gallium aluminum antimonide (GaAl2Sb3) in Cmcm | PBE | electronic DOS in a window of about ±0.4 eV centered on the Fermi energy: 0.562 states/eV per atom
Li-Mg-Zr compound LiMg14Zr in Amm2 | r2SCAN | electronic DOS in a window of about ±0.4 eV centered on the Fermi energy: 0.465 states/eV per atom